1. alpha-niobium subcarbide in Pnma, #62: AM05 density of states within about 0.4 eV of the Fermi energy 0.475 states/eV per atom
2. K2Se5 in C2/m, at 1 GPa: HSE06 atomic volume 28.2 A^3/atom
3. Hf6PdGa2 in P-62m: r2SCAN atomic volume 19.7 A^3/atom
4. Cu3Mn2Zr in P4/mmm, #123: r2SCAN (remark: doubtful: it includes the strain energy of another functional's geometry) E_f 0.01 eV per atom